Simulation summary

Formula, Space group, Case, Theory, Remark, Energy of substitution [eV]
HfSSe, P3m1, "bromine at the selenium position, site fraction 1/9", DFT-LDA, doubtful: it includes the strain energy of another functional's geometry, -0.70
Ru2CoNiAl4, R-3m, "molybdenum at the ruthenium position, site fraction 1/8", DFT (PBEsol), -, 2.33